Calculated properties

HSE06 on r²SCAN geometries predicts that an O atom (bonded to 2 Ga and 1 Zn; 2.82 Å from the defect) at an O vacancy holding one H (charge +1; as H on metal; the missing O was bonded to 1 Ga and 3 Zn; nearest metals Zn at 2.0 Å, Zn at 2.0 Å, Ga at 2.1 Å, Zn at 2.1 Å and Ga at 3.2 Å) in amorphous Ga-Zn-O with Ga:Zn = 1:1 (remark: such values missed their lab check; a learned potential made the glass) has a nuclear quadrupole coupling constant C_Q of ¹⁷O of 5.63 MHz.
transition-state theory on RPBE//r²SCAN+rVV10 gives the etch step CF4(g) → CF3 (on 1 Ru) + F (on 1 Ru), where the CF3 is held only through its F, with no bond from its C to the surface (CF4 breaking its C-F bond) on clean RuO₂(110) surface (A = 1.18 nm² per surface cell) (remark: not checked against measurements; its electronic state is in doubt; r2SCAN+rVV10's magnetism here may be an artefact) a base-10 logarithm of the forward rate per unoccupied site in s⁻¹, from the gas at 1 Torr, 25 °C of -30.1, a base-10 logarithm of the forward rate per unoccupied site in s⁻¹, from the gas at 1 Torr, 250 °C of -16.1 and a base-10 logarithm of the forward rate per unoccupied site in s⁻¹, from the gas at 1 Torr, 600 °C of -8.4.
r²SCAN+rVV10 predicts that the band of the bend of CH bonded to two C and Ru (mixed with the C-C stretch of CH bonded to two C and Ru; the 4th highest in wavenumber of 6 such; 2 modes per cell) at the reacting site after the step RuCp2 → Ru(C5H5)* + C5H5* on clean Cu(111) surface (A_cell = 0.9 nm²) (remark: the product may have lower forms) has a weight of the assigned motion in the band of 46 %.
harmonic transition-state theory on rev-vdW-DF2 predicts that the reaction Cu(acac)2* → Cu(CH3C(O)CHC(CH2)O)(acac)* + H* on Al/Cu-terminated θ-CuAl2(101) (acac: acetylacetonate) (remark: this method missed its lab check on barriers; it probably has a faster way to split) has a log10 of the forward rate constant in s⁻¹ at 200 °C of 5.1, a log10 of the forward rate constant in s⁻¹ at 300 °C of 6.2, a log10 of the forward rate constant in s⁻¹ at 400 °C of 7.0, a 300 °C reverse rate constant per site at unit coverages, log10(k/s⁻¹) of 8.6 and a log₁₀ of the surface reaction probability per collision from the gas phase at 300 °C of 0.0.
PBEsol on r²SCAN+rVV10 geometries gives a freestanding HfO₂ membrane with (-111) faces and 6 cation layers, derived from the monoclinic P21/c polymorph (2 H₂O adsorbed per face, 2 La for Hf and 1 O vacancy per 44 Å² cell, dopants in the middle layers) (remark: not checked against measurements; sensitive to the arrangement of H) an absolute difference in vacuum-level step between the doped and undoped films of 0.29 eV.
PBE0-D3(BJ)/SMD//B3LYP-D4 gives the aqueous cleavage of the Si-O bond of Si(OSiH3)F2-OSiH3 (a cluster model of SiO2) by OH⁻ (6 further explicit waters, etchant at 1 mol/L, associative path) (remark: this method missed its lab check) a ΔG(INT3, adduct) vs. separated reactants at 25 °C of 19.2 kJ mol⁻¹, a Gibbs free energy of the fourth transition state (H transfer) relative to the separated reactants at 25 °C of 22.1 kJ mol⁻¹, a ΔG(INT4) vs. separated reactants (adduct, 25 °C) of 17.3 kJ mol⁻¹, a free-energy difference at 25 °C (fifth intermediate, an adduct, minus separated reactants) of 14.4 kJ mol⁻¹ and a Gibbs free energy change from the separated reactants to the product complex at 25 °C of -32.0 kJ mol⁻¹.
harmonic transition-state theory on rev-vdW-DF2 gives the splitting of SiH₂CH₃* into CH₃* and SiH₂* on the (010) face of NiSi terminated by nickel and silicon (b the shortest axis, c the longest) (remark: this method missed its lab check on barriers; a bond is so stretched that an adsorbate may be little more than its pieces) a log10 of the forward rate constant in s⁻¹ at 200 °C of 3.9, a log10 of the forward rate constant in s⁻¹ at 300 °C of 5.5 and a log10 of the forward rate constant in s⁻¹ at 400 °C of 6.6.
HISS gives missing O atom near the interface of amorphous Al₂O₃ with amorphous SiO₂ (1.2 Å from interface 1 on the amorphous Al₂O₃ side) (remark: one site in one model; a metastable level in HSE06; the glass itself may hold the carrier; the defect moves or rebonds away from this site; the same calculation in HSE06 missed its lab check) an E(0/-1) − EV, with EV of amorphous Al₂O₃ of 6.19 eV and an E(-1/-2) − EV, with EV of amorphous Al₂O₃ of 5.75 eV.
optB88-vdW//rev-vdW-DF2 gives the decomposition HCOOH* → HCO* + OH* at 1.9 (Cp) nm⁻² precoverage on Rh(111) (lateral cell area: 1.57 nm²) (remark: not checked against measurements; an adsorbed state may be short-lived) a reaction energy E_rxn, non-interacting separate adsorbates of -0.14 eV.
GGA-PBEsol predicts that α-In₂Se₃-prototype monolayer GaInS₂Se (top to bottom S-In-Se-Ga-S) (polar AbBaC form in the polar form's cell, polar form meaning the one with the fourfold metal on the bottom side) (remark: not checked against measurements) has an energy measured from that of the polar configuration of -0.35 meV per 5-atom cell.
HSE predicts that a C vacancy near the interface of SiO2 on the polar faces of 4H-SiC (model 3) (0.7 Å into the 4H-SiC from interface 2, the C face, (000-1), of 4H-SiC against SiO2, at a site bonded to 4 Si) (remark: one site in one model; the defect moves or rebonds away from this site) has a total spin magnetization in charge state +2 of 0.00 Bohr magnetons and a minimum Si–Si distance across the vacancy (q = +2) of 3.07 Å.
DD-PBE0 on HSE06 geometries predicts that Ti_Si–Si_N in β-Si₃N₄ (charge 0, spin 1/2, on the N site with 3 Si at a mean 1.73 Å, about Cs symmetry, nucleus: Si with 4 N at 1.71 to 1.75 Å, 3.48 Å from the atom with the most spin, mean of 2 alike) has a N↑ − N↓ in the atom's Voronoi cell of 0.003 electrons.
r²SCAN gives Sr_La–F_O in hexagonal La₂O₃ (space group P-3m1) (q = 0, O site (6 × La, 2.73 Å)) a ⟨q_Bader⟩ over 2 O atoms at 2.4 Å from the defect centre of -1.38 e, a ⟨q_Bader⟩ over 2 La atoms at 3.1 Å from the defect centre of 2.09 e, a ⟨q_Bader⟩ over 2 La atoms at 3.2 Å from the defect centre of 2.08 e, a ⟨q_Bader⟩ over 2 O atoms at 3.2 Å from the defect centre of -1.44 e, a net Bader charge of one oxygen atom located 3.5 Å from the centre of the defect of -1.38 e and a net Bader charge of one oxygen atom located 3.6 Å from the centre of the defect of -1.37 e.
r²SCAN gives beryllium- and zirconium-codoped wurtzite GaN, with 16.7% and 16.7% of cation sites occupied, respectively (fully relaxed, one Ga₃₂Be₈Zr₈N₄₈ SQS, uniform switching through the layered hexagonal (P6_3/mmc) structure) (remark: the same calculation in r2SCAN+rVV10 missed its lab check; real films switch at far lower fields) a forward-switching intrinsic Ec, from the steepest gradient of the energy–polarization path of 25.7 MV/cm and a theoretical intrinsic coercivity from the steepest slope of the polarization-reversal path, backward of 24.9 MV/cm.
RPBE//r²SCAN+rVV10 predicts that the reaction 1/2 I2(g) → I(surface) on originally adsorbate-free Ge(100) with buckled dimer rows in p(2×2) order, with 3.1 I nm⁻² added by adsorption (A = 1.28 nm² per surface cell) (remark: r2SCAN+rVV10 missed its lab check on metals) has a mean differential reaction energy over the range from zero to this coverage of -1.16 eV and a ΔEr averaged over the coverage interval starting at 1.6 nm⁻² and ending at this coverage of -1.13 eV.
RPBE//rev-vdW-DF2 predicts that the β-hydrogen elimination Ru(C2H5)Cp(CO)2* → Ru(C2H4)Cp(CO)2* + H* over Ru(0001) precovered with 3.1 C₂H₅ per nm² (lateral cell area: 1.59 nm²) (remark: the barrier may be too high, as the path starts above the reactants' lowest state; any barrier to entering the layer is left out) has an apparent activation barrier, referenced to the gas-phase reactant of 1.58 eV.
r²SCAN gives gallium diffusion via vacancies in TiTaN₂ (space group I4₁/amd) (atomically ordered alloy, impurity substituting for nitrogen and paired with a vacant nitrogen site) a net atomic charge of Ga from Bader analysis, lowest-energy state of -1.12 e, a magnetic moment of the gallium atom in the minimum-energy configuration of 0 Bohr magnetons, a relaxation volume in the lowest-energy state of 11.2 Å³, a closest Ga-Ti contact in the lowest-energy structure of 2.31 Å, a closest Ga-Ta contact in the lowest-energy structure of 2.39 Å and a closest Ga-N contact in the lowest-energy structure of 2.94 Å.
DD-PBE0 on HSE06 geometries gives Ni_Si in zinc-blende SiC (3C polytype, charge +1, spin 1/2, about C3v symmetry, nucleus: C with 3 Si at 1.89 to 1.91 Å and 1 Ni at 1.93 Å, 1.93 Å from the atom with the most spin, mean of 3 alike) a carbon-13 contact hyperfine coupling of 3.66 MHz, a b(¹³C) (where A∥ = a + 2b) of -3.89 MHz and a N↑ − N↓ in the atom's Voronoi cell of 0.020 electrons.
PBE0-D3(BJ)/SMD//B3LYP-D4 gives the aqueous cleavage of the Si-Br bond of SiH2(SiH3)-Br (a cluster model of silicon after a halogen's etch) by HF (3 further explicit waters, etchant at 1 mol/L, associative path) (remark: this method missed its lab check; rough, as its top isn't a saddle) a ΔG‡(25 °C, largest rise from reactants or any earlier minimum) of 31.7 kJ mol⁻¹ and a log10 of the Eyring rate constant per bond (s⁻¹) at 25 °C and 1 M etchant of 7.2.
HSE06 ΔSCF on r²SCAN+rVV10 geometries gives a Ga atom (bonded to 3 C, and to O of the surface) of intact adsorbed GaEt3 on clean anatase TiO₂(101) (at a coverage of 0.86/nm²) (remark: its lab check passed, but had no case like this; its calibration, in a metal, may not carry over) an EB(Ga 2p3/2) (adsorbate-free surface E_vac = 0, calibrated to one experimental line) of 1121.27 eV.
r²SCAN gives GaSb (space group F-43m) (in shear on (001) along [110], other stresses relaxed) an energy increase ΔE relative to the unsheared crystal at 21% shear strain of 153.7 meV atom⁻¹, an energy increase ΔE relative to the unsheared crystal at 24.5% shear strain of 201.2 meV atom⁻¹, an energy increase ΔE relative to the unsheared crystal at 28% shear strain of 251.1 meV atom⁻¹, an energy increase ΔE relative to the unsheared crystal at 31.5% shear strain of 301.8 meV atom⁻¹ and an energy increase ΔE relative to the unsheared crystal at 35% shear strain of 350.4 meV atom⁻¹.
transition-state theory on HSE06-D3(BJ)//r²SCAN+rVV10 predicts that the etch step (*O)SiCl3 + HF(g) → *OH + SiCl3F(g) (HF breaking the last Si-O back bond; once the site has reacted with 2 HCl) on α-cristobalite SiO₂(101) with a surface chlorine density of 4.9 nm⁻² (1.63 nm² slab model) (remark: r2SCAN+rVV10 missed its lab check on barriers) has a log10 of the forward rate per vacant site (s⁻¹) from the gas at a reactant partial pressure of 1 Torr and 25 °C of -8.2, a log10 of the forward rate per vacant site (s⁻¹) from the gas at a reactant partial pressure of 1 Torr and 250 °C of -3.8, a log10 of the forward rate per vacant site (s⁻¹) from the gas at a reactant partial pressure of 1 Torr and 600 °C of -1.3, a log₁₀ of the surface reaction rate constant k (s⁻¹) from the adsorbed state at 25 °C of -0.9 and a log₁₀ of the surface reaction rate constant k (s⁻¹) from the adsorbed state at 250 °C of 4.8.
rev-vdW-DF2 predicts that Ag substituting for Mo in free-standing monolayer 2H-MoSe₂ (remark: a lower bound, as the guest's own compounds aren't counted; not checked against measurements) has a defect formation energy in the neutral charge state, Mo-rich limit, bulk fcc Ag as the Ag reservoir of 5.59 eV and a defect formation energy in the neutral charge state, Se-rich limit, bulk fcc Ag as the Ag reservoir of 3.74 eV.
PBEsol on HSE06 geometries predicts that K_Al in w-AlN (charge +1, spin 3/2, about C3v symmetry, nucleus: N with 4 Al at 1.86 to 1.90 Å, 2.77 Å from the atom with the most spin, mean of 6 alike) (remark: a state with opposed spins is lower; the ground state is unsure) has a ¹⁴N isotropic hyperfine coupling constant of 0.99 MHz, a nitrogen-14 anisotropic hyperfine parameter (A∥ − a)/2 of 1.06 MHz, a ¹⁴N quadrupole coupling constant e²qQ/h of -0.04 MHz and a N↑ − N↓ in the atom's Voronoi cell of 0.059 electrons.
r²SCAN gives an In atom (bonded to 5 O; to 6 O without the defect; 2.41 Å from the defect) at an O vacancy (charge 0; the missing O was bonded to 2 In and 1 Ga; nearest metals Zn at 1.5 Å, Ga at 1.8 Å, In at 2.2 Å, In at 2.4 Å and In at 3.7 Å) in amorphous In-Ga-Zn-O (In:Ga:Zn = 1:2:1) (remark: such values missed their lab check, which had only other elements; a learned potential made the glass) a nuclear quadrupole interaction constant C_Q(¹¹⁵In) of -55 MHz and a quadrupolar asymmetry parameter ηQ of 0.84.
r²SCAN with HSE06 band edges gives Ca_Bi in Aurivillius-phase SrBi₂Ta₂O₉ (space group Cmc2₁) (μi = μi(pure element) for every species) (remark: not checked against measurements) a formation energy ΔEf with the Fermi level at the center of the bandgap of -3.51 eV and a defect charge state q (EF at midgap) of -1 e.
r²SCAN predicts that He interstitial at the (111) ISF in Pt (space group Fm-3m) (remark: not checked against measurements) has an E_seg at the most favorable fault site, negative for attraction to the fault of -0.859 eV.
r²SCAN predicts that interstitial O atom in the vicinity of the a-ZrO₂/a-Al₂O₃ interface (distance to interface 1 = 2.7 Å, in a-ZrO₂, local coordination 1 Al + 1 O at q = +2, 3 Al at q = -2) (remark: one site in one model; the glass itself may hold the carrier; includes a wider rearrangement of the stack; the defect moves or rebonds away from this site; not converged with the cell's size; its depth differs with its charge; the same calculation in HSE06 missed its lab check) has an E(0/-2) − EV, with EV of amorphous ZrO₂ of 0.99 eV.
ωB97X-D3(BJ) gives the transition state of the gas-phase abstraction Pt(CH3)2(cod) + O → Pt(cyclo[CH2CH2CHCHCH2CHCHCH])(CH3)2 + OH (triplet path; cod: 1,5-cyclooctadiene) an interatomic distance R(C-H) of the cleaving bond of 1.31 Å, a Mayer bond order (MBO) of the C–H bond being broken of 0.55, an interatomic distance R(O-H) of the incipient bond of 1.22 Å and a forming-bond O-H Mayer BO of 0.46.
LAK on r²SCAN geometries predicts that an O atom (bonded to 1 In and 2 Ga; 3.60 Å from the defect) at interstitial H (charge -1; as H on metal; nearest metals Ga at 1.6 Å, Ga at 1.8 Å, Ga at 2.9 Å, Ga at 3.1 Å and In at 3.2 Å) in amorphous In-Ga-O with In:Ga = 1:2 (remark: such values missed their lab check; a learned potential made the glass; usually not the lowest form at this charge; includes a lasting rearrangement of the glass) has a nuclear quadrupole coupling constant C_Q of ¹⁷O of 4.93 MHz.
rev-vdW-DF2 gives an ordered monolayer of the phosphonic acid C6H7O3P (R-PO(OH)2 → RPO3H* + H*, R = phenyl, H* on a surface anion) on bare wurtzite ZnO(10-10) (3.98 molecules per nm², 2 per cell) (remark: protons moved, so the layer isn't quite the equation's product) an average number of bonds to the surface of 2 per molecule and a mean bonding distance between oxygen in the molecule and zinc in the surface of 2.03 Å.
DLPNO-CCSD(T)/CBS//B3LYP-D4 plus ωB97M-V/SMD solvation with no outer waters and a literature proton hydration energy predicts that the aqueous equilibrium [Pd(C2H8N2)(H2O)2]²⁺ ⇌ [Pd(C2H8N2)(OH)(H2O)]⁺ + H⁺ (ligand, in any protonation state: ethylenediamine) (remark: the same calculation in ωB97M-V/SMD missed its lab check; the method's mean absolute error on like measurements is 4.4 log units) has a −log₁₀ Ka (T = 25 °C) of 4.1.